DFT results

Within r2SCAN+rVV10, tetrakis(dimethylamido)zirconium adsorbed on a full inhibitor layer of acetic acid (bound by AcOH → C2H3O2* + ½ H2; 6.7 per nm²) on clean Cu(111) surface (lateral cell area: 1.48 nm²) (remark: not checked against measurements) is found to have a molecular adsorption energy (negative if bound) of -0.59 eV.